Computed values

Crystal	Space group	Functional	Remark	Formation energy [eV per atom]
Zr₂PdAl₃	#166	rev-vdW-DF2	-	-0.7
SrPdGe₃	#107	LDA	-	-0.6
TaTi2Si3C6	P3m1	r²SCAN	-	-0.2
BiInSb₂Se₆	#8	r2SCAN+rVV10	doubtful: it includes the strain energy of another functional's geometry	-0.4
MgCdGe₂P₃As	#1	r²SCAN	-	-0.3
CdHg₃Tl₄Cl₄	#121	r2SCAN+SOC	doubtful: it includes the strain energy of another functional's geometry	-0.7
HgAl₄As₄Se	#160	HSE	-	-0.6
CaSn₂S₃	#139	HSE	-	-1.0
TiCu₃Al₂	#123	PET-OMat-S (machine-learned potential)	-	-0.2
Cs₂MgI₂Br₂	#139	r²SCAN	-	-1.9
CaAl₂Se₄	#66	TPSS	doubtful: it includes the strain energy of another functional's geometry	-1.3
CaAs₃	#12	PET-MAD-S 1.6 (machine-learned potential)	-	-0.7
InBr₂I	#194	PET-OMat-S (machine-learned potential)	-	-0.5
BaCaZnAg	Amm2	PET-OMAD-S (machine-learned potential)	-	-0.2
Mn₂Fe₂PdCo	#10	MACE-MPA-0 (machine-learned potential)	-	0.1
K₂Cu₂SSe	#38	GGA-PBEsol	-	-0.7
Zr₂TiCu	#131	GGA-PBEsol	-	0.0
Cs₂KAl₃Bi₃H₃	#146	TM	-	-0.3
Mg2ZnO3	Cmcm	GGA-PBEsol	-	-2.3
ordered PbS₀.₄Se₀.₆	#166	r2SCAN+SOC	doubtful: it includes the strain energy of another functional's geometry	-0.6
Sn4Se7S	Cm	LDA	doubtful: it includes the strain energy of another functional's geometry	-0.3
MgYCu₂	#225	GGA-PBEsol	-	-0.2
CuHg2AlTeS3	P1	HSE	-	-0.5
Sc2Fe3Ir	R-3m	AM05	doubtful: it includes the strain energy of another functional's geometry	-0.5
SrAl2SiSn	P3m1	GGA-PBEsol	-	-0.3
Sb4TeSe5	Cm	rVV10	-	-0.2
SrLaPd₂Sb₂	#164	vdW-DF	-	-1.0
YSc₂In₃N₆	#164	WC	doubtful: it includes the strain energy of another functional's geometry	-1.1
ZnCdGe₂As₄	#82	GGA-PBEsol	-	-0.1
NaLiCuPS₄	#82	WC	doubtful: it relaxed to a cell whose proportions differ from the given one's by over 8%	-0.8
TaMoSSe₃	#156	HSE06+D3(BJ)	-	-0.9
BaCu₂Al	#194	MS0	-	-0.2